Simulation summary

KNbO3 in its perovskite form, (110) film at -2% biaxial strain, space group Amm2, pseudocubic axes a ≤ b, single domain at 0 K and fixed strain | PBEsol (remark: the same calculation in r2SCAN+rVV10 missed its lab check; the cell is polar, so this may be a frozen ferroelectric's response; r2SCAN+rVV10 missed a lab check of how strain shifts anatase's soft mode) | induced polarization along the film normal at E = 1 MV/cm (softer bias polarity): 2.57 μC cm⁻² | out-of-plane W_st at 1 MV/cm (softer field polarity): 1.32 J/cm³